## TiZrO4 (I-4m2, no. 119)
MACE-MPA-0 (machine-learned potential) results
mean atomic volume: 13.4 Å³/atom